Computed values

α-cristobalite SiO2(101) with 4.9 single silanols per nm², band of the Si-O stretch of OH bonded to Si (mixed with the motion of the slab's own bonds; bend of OH bonded to Si; the higher in wavenumber of 2 such; 4 modes per cell) at the reacting site after the step Zn-O-H* + HfCl4 → Zn-O-HfCl3* + HCl (earlier: ZnMe2 binds at O-H and loses Me as CH4, then H2O replaces the grafted group's Me with OH, releasing CH4), 1.6 nm² cell by r2SCAN+rVV10 (remark: the product may have lower forms) => mean length of the stretching bonds 1.624 Å, Cartesian force constant between the bond's two atoms (along the bond) 27.3 eV/Å², share of the named motion in the band 60 %
NH2/NH-terminated β-Si3N4(0001) (6.0 NH2 nm⁻², 6.0 NH nm⁻²), band of the antisymmetric N-H stretch of weakly hydrogen-bonded NH2 bonded to Si (4 modes per cell) at the reacting site before the step N-H* + HfCl4 → N-HfCl3* + HCl, 1.5 nm² per periodic cell by r2SCAN+rVV10 => mean length of the stretching bonds 1.011 Å, Cartesian force constant between the bond's two atoms (along the bond) 41.8 eV/Å², hydrogen-bond length from H to N 2.24 Å